Calculated properties

formula  space group  functional  remark  mixing energy relative to K$_{2}$NiAs$_{2}$ and K$_{2}$PdAs$_{2}$ in the Cmcm structure [meV per atom]
K4NiPdAs4  C2/m  PBE  doubtful: it includes the strain energy of another functional's geometry  -1.495